DFT results

Sr5O4(101) surface (I4/m, #87), t_film = 8.8 Å by PBEsol -> surface energy γ 0.57 J/m^2
Y3Se2S2(001) surface (C2/m, #12), t_film = 20.4 Å by r2SCAN -> surface energy γ 0.53 J/m^2
InBiO2 (P63/mmc), (10-10) surface, 8.7 Å film by PET-OMat-S (machine-learned potential) -> surface energy γ 0.52 J/m^2
Sc3Hf2ZrN6 (C2/m), (010) surface, 14.3 Å film by PBEsol -> surface energy γ 3.15 J/m^2
cobalt monosilicide (CoSi) (P2_1/c, #14), (010) surface, t_film = 8.7 Å by PBEsol -> surface energy γ 2.31 J/m^2
Hf5Te4(110) surface (I4/m, #87), t_film = 7.5 Å by PBEsol -> surface energy γ 0.62 J/m^2
Sn5Se4(010) surface (P2_1/c, #14), t_film = 8.5 Å by PBEsol -> surface energy γ 0.39 J/m^2
Zr4Ru(110) surface (I4/m, #87), t_film = 11.0 Å by optB88-vdW (remark: doubtful: it includes the strain energy of another functional's geometry) -> surface energy γ 1.67 J/m^2
Ga6PAs5(100) surface (C2, #5), t_film = 17.9 Å by r²SCAN+SOC (remark: doubtful: it includes the strain energy of another functional's geometry) -> surface energy γ 0.72 J/m^2
CoCu2Al (R3m), (11-20) surface, 5.2 Å film by PET-OMat-S (machine-learned potential) -> surface energy γ 1.55 J/m^2
TiNb4 (C2/m), (100) surface, 6.7 Å film by PET-MAD-S 1.6 (machine-learned potential) -> surface energy γ 2.60 J/m^2
Mo2RuCu(110) surface (P4mm, #99), t_film = 9.0 Å by optB88-vdW (remark: doubtful: it includes the strain energy of another functional's geometry) -> surface energy γ 2.19 J/m^2